Computed values

Within r²SCAN on r²SCAN+rVV10 geometries, intact adsorbed EtCOOH on Si(100)-(2×1) with one OH and one H coadsorbed on each dimer in a non-alternating arrangement along the row (coverage 0.85 per nm²) (remark: the surface is metastable, as it has a lower form; at best metastable, as a reacted form is lower) is found to have an adsorbate-induced VL shift vs. the surface before adsorption of -0.13 eV.
Within rev-vdW-DF2, (CH$_{3}$)$_{3}$CNH$_{2}$ adsorbed on Cl-precovered Mo(110) with 8.0 Cl atoms per nm² (1.12 nm² cell) (remark: the layer rearranges into a higher form than its reference, and a lower one may exist) is found to have a net adsorbate charge (Bader partitioning of the electron density) of 0.09 e, an adsorbate-induced work function change of -0.40 eV and a highest harmonic wavenumber of the adsorbate of 3346 1/cm.
Within r²SCAN, interstitial Cu at the Te core of the Frank partial of interstitial type in CdTe (F-43m) (Burgers vector 1/3⟨111⟩, line along ⟨110⟩, fault plane (111), lowest core structure found, one defect per 18.5 Å of line) (remark: this method missed its lab check in Si; the clean core has a lower form, which was corrected for; the core shifts or is rebuilt, so it depends on the defects' spacing; includes the potential of a charged line, which depends on the cell) is found to have a dislocation binding energy for a Fermi level 0.27 eV above the valence band maximum, positive if attractive of 1.04 eV and a dislocation binding energy for a Fermi level 1.13 eV above the valence band maximum, positive if attractive of 1.89 eV.
An In atom (with a share of the trapped electrons; neighbours O at 2.13, 2.18, 2.29 and 2.38 Å; nearest metal In at 2.83 Å; 3.25 Å from the defect) at interstitial H (charge -1; as a hydroxyl; nearest metals In at 2.4 Å, Zn at 2.5 Å, In at 2.7 Å, In at 2.9 Å and In at 2.9 Å) in amorphous In-Zn-O with In:Zn = 5:1 was studied in r²SCAN ΔSCF (remark: not checked against measurements; a learned potential made the glass; it may ionize in a larger cell; metals trap two of the electrons, and in HSE06 such forms are almost never as stable as charge +1; without the cell's charged background, about 0.2 eV higher per unit of positive charge), where its In 3d core-level binding energy shift relative to the In average in the defect-free film equals -0.12 eV.
Within r²SCAN, a Zn atom (bonded to 4 O; 3.97 Å from the defect) at an O vacancy (charge +2; the missing O was bonded to 1 In and 2 Zn; nearest metals Zn at 2.0 Å, In at 2.1 Å, Zn at 2.4 Å, Zn at 3.4 Å and Zn at 3.4 Å) in amorphous In-Zn oxide (In:Zn = 1:1) (remark: not checked against measurements; a learned potential made the glass; includes a lasting rearrangement of the glass; without the cell's charged background, about 0.2 eV higher per unit of positive charge; with the core hole its sign may differ) is found to have an initial-state Zn 1s core-level shift (CLS) from the mean Zn binding energy in the defect-free film of -0.02 eV and a Zn 1s binding energy shift in the initial-state approximation, relative to the same atom without the defect of 0.22 eV.
Within HSE, near-interface O_N in the SiO$_{2}$/Si$_{3}$N$_{4}$ system (0.5 Å into the amorphous Si3N4 from interface 2, at a site bonded to 3 Si) (remark: one site in one model; this method missed its lab check) is found to have an isotropic 29Si hyperfine parameter at the most spin-polarized atom in charge state 0 of -774.5 MHz.
neutral aqueous hydrolysis of Cd(OH)(H$_{2}$O)$_{2}$–SH (a cluster mimicking CdS) at the Cd–S bond (3 further explicit waters, in pure water, hydrolysis) was studied in LC-ωPBE-D3(BJ)/SMD//B3LYP-D4 (remark: this method missed its lab check; the metal has fewer neighbors than in many solids, so may react far more easily than its film; the metal may hold too few waters; ωB97M-V's barriers on metals are below measured ones), where its ΔG‡ at 25 °C (maximum rise in G from the reactants or any prior minimum) equals 62.8 kJ/mol and its decadic logarithm of the Eyring–Polanyi rate per bond in s⁻¹ at 25 °C in neat water equals 1.8.
Within PBEsol on HSE06 geometries, Sr on Ga's site in wurtzite GaN (P63mc) (charge +1, spin 1, about Cs symmetry, nucleus: Sr with 5 N at 2.30 to 3.00 Å, part of the defect, 2.34 Å from the atom with the most spin) is found to have a spin-up minus spin-down electron count in the atom's Voronoi cell of 0.076 electrons.
Within r²SCAN ΔSCF on r²SCAN+rVV10 geometries, a surface Cu atom (bonded to 9 Cu, and to Ti of the adsorbate; 0.1 Å above the adsorbate-free surface's top heavy atom) beside intact adsorbed Ti(NMe2)4 on clean Cu(111) surface (coverage 0.67 per nm²) (remark: its lab check passed, but had no case like this) is found to have an E$_{B}$(Cu 2p3/2) (E$_{F}$ = 0, calibrated to one experimental line) of 932.57 eV, a ΔE$_{B}$(Cu 2p3/2) relative to the substrate line of -0.23 eV, an initial-state term of ΔE$_{B}$(Cu 2p3/2) relative to the substrate line of -0.33 eV and a final-state (screening) contribution to the Cu 2p3/2 binding energy shift from the substrate line of 0.10 eV.
Within HSE06 on r²SCAN geometries, one additional Sb atom in an sp²-bonded amorphous BN network (Fermi level at mid-gap) (remark: not checked against measurements; the glass is a bond-switching model; the guest binds to a flaw of the glass in some cells) is found to have a minimum-energy charge state q of 0.00 e.
MeOH adsorbed on bare amorphous HfO2 (coverage 0.84 per nm², intact) was studied in rev-vdW-DF2//r²SCAN+rVV10 (remark: not checked against measurements; one small patch, and a learned potential made the glass; at best metastable, as a reacted form is lower in r2SCAN+rVV10), where its E$_{ad}$ (negative values indicate attraction to the surface) equals -1.66 eV.
Interstitial Li at the P core of the 30° Shockley partial in GaP (F-43m) (Burgers vector 1/6⟨112⟩, line along ⟨110⟩, glide plane (111), core structure: glide set, with its core atoms paired along the line, one defect per 15.4 Å of line) was studied in r²SCAN, where its d$_{min}$(Li–X) in bulk, X = any neighboring atom, charge state +1 equals 2.39 Å and its Löwdin charge of Li in the bulk, charge state +1 equals 0.77 e.
Within ωB97M-V/SMD//B3LYP-D4, the breaking of the Ti-O bond in a cluster model of TiO$_{2}$, Ti(OH)$_{2}$F-OTi(OH)$_{3}$, by HF with H$_{3}$O⁺ participation in the aqueous phase (3 further explicit waters, etchant at 1 mol/L, its parts already together, a path on which the metal first binds the new group) (remark: this method missed its lab check; the metal has fewer neighbors than in many solids, so may react far more easily than its film; the metal may hold too few waters; ωB97M-V's barriers on metals are below measured ones; forms with a further bridge, which can be much lower, were left out) is found to have a ΔG‡ at 25 °C (maximum rise in G from the reactants or any prior minimum) of 54.1 kJ/mol and a log10 of the pseudo-first-order Eyring rate constant per bond in s⁻¹ at 25 °C and 1 mol/L preassociated etchant of 3.3.
Within r²SCAN+rVV10, SiH$_{2}$I$_{2}$ adsorbed on monolayer WSe$_{2}$ (freestanding) (coverage 0.66 per nm², intact) is found to have a shortest nonbonded I···Se distance between adsorbate I and surface Se of 4.00 Å, a largest I-Si bond length change, adsorbed minus free molecule of 0.003 Å and a largest Si-H bond length change, adsorbed minus free molecule of 0.003 Å.
Within r²SCAN-D4/SMD//B3LYP-D4, the aqueous cleavage of the Si-N bond of SiF3-N(SiH3)2 (a cluster model of silicon nitride) by HF2⁻ (4 further explicit waters, etchant at 1 mol/L, associative path) (remark: this method missed its lab check) is found to have an Int3 adduct free energy vs. free reactants (25 °C) of -63.3 kJ/mol, a ΔG(isolated reactants → Si–N cleavage TS4) at 25 °C of -59.0 kJ/mol and a ΔG of the product complex vs. separated reactants (25 °C) of -81.9 kJ/mol.
the gas-phase ion-pair formation e⁻ + NbPhF4 → NbF4⁻ + Ph⁺ + e⁻ was studied in ωB97M-V//ωB97X-D3(BJ) (remark: not checked against measurements; far from the other functionals), where its thermochemical threshold E$_{th}$(0 K) equals 9.19 eV.
The reaction Ga(C2H5)2* → GaC2H5* + H* + C2H4(g) (β-hydride elimination; the group's β H atom goes to a surface As atom that is two bonds from its site) at a threefold atom at the trench's edge and the dimer atom that it bears (Ga-H and As-Ga(C2H5)2) on β2(2×4) GaAs (001) slab with an otherwise bare surface (2.55 nm² cell) was studied in HSE06-D3(BJ)//r²SCAN+rVV10 (remark: not checked against measurements; the initial surface has a lower form), where its energy of reaction to the separated products equals 2.27 eV and its surface reaction energy excluding product desorption equals 1.76 eV.
a near-interface O vacancy in HfO$_{2}$/SiO$_{2}$/strained Si$_{0.5}$Ge$_{0.5}$(001) (in-plane lattice constant of Si) (0.3 Å into the Si0.5Ge0.5 from interface 1, the upper (001) face of Si0.5Ge0.5 against SiO2, total charge +1, reaction: Si-H-Si → Si-Si + H on a nearby anion) was studied in r²SCAN + harmonic transition-state theory (remark: one path at one site in one model; only H's modes are counted; no tunnelling; not checked against measurements), where its KIE (k$_{H}$/k$_{D}$) of the forward reaction at 125 °C equals 1.6 and its KIE (k$_{H}$/k$_{D}$) of the forward reaction at 400 °C equals 1.5.
gaseous SH(NMe2) (name: (dimethylamido)hydridosulfur) was studied in binary-encounter-Bethe (BEB) theory on Hartree-Fock orbitals with an ωB97M-V threshold (remark: this method missed its lab check), where its peak electron-impact total ionization cross section (TICS) equals 11.6 Å².
the reaction Si2H6* → SiH3SiH2* + H* on Si-terminated MnP-type RhSi(011) (axes b < a < c) precovered with 12.6 Si per nm² (1.58 nm² cell) was studied in r²SCAN+rVV10//rev-vdW-DF2 (remark: the same calculation in rev-vdW-DF2 missed its lab check on clean surfaces' barriers; the search may have missed a lower arrangement of the layer), where its activation barrier relative to the adsorbed reactant equals 0.28 eV, its activation energy of the reverse reaction from the separately adsorbed products equals 1.28 eV and its saddle-point energy with respect to the gaseous reactant equals -0.15 eV.
Within optB88-vdW//rev-vdW-DF2, the reaction Al(N(CH3)2)3* → Al(N(CH3)2)2* + N(CH3)2* on Al-terminated θ-CuAl2(001) precovered with 2.2 hfac per nm² (1.83 nm² cell, hfac: hexafluoroacetylacetonate) (remark: the same calculation in rev-vdW-DF2 missed its lab check on clean surfaces' barriers; the layer has a lower arrangement that the search missed; the surface itself rearranges; the layer rearranges into a higher form than its reference, and a lower one may exist; the search may have missed a lower arrangement of the layer; it binds differently on the clean surface) is found to have a ΔE$_{TS}$ relative to the clean surface (gas-phase reference for both) of 1.91 eV.
Within r²SCAN+rVV10 on rescaled rev-vdW-DF2 geometries, H at a subsurface interstitial site of Ru(10$\bar{1}$1) (the most weakly bound atom of an adsorbed layer of 15.1 H atoms/nm² (10 per cell), with the others left on the surface, most stable site 2.15 to 4.3 Å deep) (remark: the same calculation in rev-vdW-DF2 missed its lab check on pure metals) is found to have an energy with respect to surface-adsorbed H of 0.80 eV.
rutile TiO2 with 1 Y for Ti and 1 V for Ti in 16 formula units (lowest arrangement found, stress-free, space group P1, the ideal rutile cell's axes a ≤ b) was studied in LDA (remark: not checked against measurements; the rutile cell can't hold a distortion that may lower it), where its unit cell parameter a equals 4.571 Å, its b-axis lattice constant equals 4.574 Å, its c equals 2.951 Å, its cell volume per formula unit equals 30.84 Å3 and its max. cell-angle deviation from 90° equals 0.5 °.
Within HSE, H_i defect in amorphous In-Sc oxide, cation ratio In:Sc = 5:1 (mean over 7 sites with 2 In around the site, Fermi level at the conduction band minimum, against ½H2) (remark: a learned potential made the glass; not checked against measurements) is found to have a formation energy E$_{f}$ of the -1 charge state (-1 state restricted to the hydride) of 1.32 eV.
Within LAK on r²SCAN geometries, an O atom (bonded to 4 Zn at 1.87 to 2.16 Å) in amorphous Ga-Zn-O with Ga:Zn = 1:5 (defect-free, quenched sample 5) (remark: such values missed their lab check; a learned potential made the glass) is found to have a ¹⁷O C_Q of 2.28 MHz.
Within r²SCAN, cubic GaSb (No. 216) (in tension along [210], other stresses relaxed) is found to have a transverse strain along [001] at 15% tensile strain of -6.0 %, a transverse strain along [001] at 17.5% tensile strain of -7.4 %, a transverse strain along [001] at 20% tensile strain of -8.9 %, a transverse strain along [001] at 22.5% tensile strain of -11.4 %, a transverse strain along [001] at 25% tensile strain of -14.0 % and a transverse strain along [001] at 27.5% tensile strain of -17.4 %.
A Si atom (bonded to 3 C and Cl) of intact adsorbed SiMe3Cl on bare Ta(110) (coverage 0.81 per nm²) was studied in r²SCAN ΔSCF on r²SCAN+rVV10 geometries (remark: not checked against measurements; at best metastable, as a reacted form is lower; a charge-transfer final state, so the main line may lie higher), where its Si 2p3/2 core-level shift relative to Si bonded to 3 C and Cl in gas-phase SiMe3Cl (adsorbate-free surface's work function added) equals -0.74 eV and its final-state (screening) part of the Si 2p3/2 shift (relative to Si bonded to 3 C and Cl in gaseous SiMe3Cl, after adding the adsorbate-free surface's work function) equals -2.91 eV.
Within r²SCAN with half a core hole, an O atom (of a hydroxyl; neighbours In at 2.13 Å (which has 6 O), In at 2.29 Å (6 O), In at 2.31 Å (5 O); H at 0.989 Å; 0.99 Å from the defect) at interstitial H (charge +1; as a hydroxyl; nearest metals In at 2.3 Å, In at 2.6 Å, In at 2.7 Å, In at 2.7 Å and Ga at 3.0 Å) in amorphous In-Ga oxide (In:Ga = 2:1) (1 eV broadening, energy scale calibrated to ZnO's measured peak) (remark: such values missed their lab check; a learned potential made the glass) is found to have a location of the 5th of 5 maxima in the O K-edge absorption cross-section of 545.8 eV.
Within r²SCAN, a free-standing 0.41 nm thick (10-11) film of VSi2 (P6222) (9 atomic layers, both faces Si-terminated and cut 0.60 Å above the next Si layer) (remark: magnetic here, unlike the bulk, perhaps spuriously) is found to have an electronic density of states at the Fermi energy, N(E$_{F}$) of 0.407 states/(eV atom).
A Ga atom (with a share of the trapped electrons; neighbours O at 1.83 and 1.95 Å; H at 2.14 Å; nearest metal In at 2.68 Å; 2.06 Å from the defect) at an O vacancy holding one H (charge -1; as H on metal; the missing O was bonded to 3 Ga; nearest metals Ga at 1.5 Å, Ga at 2.1 Å, Ga at 2.4 Å, Ga at 3.7 Å and Ga at 3.8 Å) in amorphous In-Ga-Zn-O (In:Ga:Zn = 1:4:1) was studied in LAK on r²SCAN geometries (remark: such values missed their lab check; a learned potential made the glass; metals trap two of the electrons, and in HSE06 such forms are almost never as stable as charge +1; the sign means little, as η is near 1), where its ⁷¹Ga quadrupole coupling constant (C_Q) equals -44.0 MHz and its EFG tensor asymmetry equals 0.90.
Within r²SCAN+rVV10, a single Mn atom adsorbed at the B step edge (triangular microfacet) of Rh(111) (remark: this method missed its lab check on metal adatoms; the slab's magnetism may be an artefact) is found to have an E$_{ads}$(step foot) relative to the gas-phase atom (negative = exothermic) of -4.440 eV.
Within PBEsol on r²SCAN geometries, Co migration by the vacancy mechanism in MoSi2 (I4/mmm) (on Mo's site, paired with a vacancy of Mo) (remark: not checked against measurements; an upper bound; a lower path may be missing; activation energies built on it missed their lab check) is found to have an E$_{m}$ in the (001) plane of 5.98 eV, an upper limit on the migration energy for diffusion in all three dimensions of 6.42 eV and a highest saddle-point energy for solute jumps, relative to the most stable solute–vacancy pair of 3.45 eV.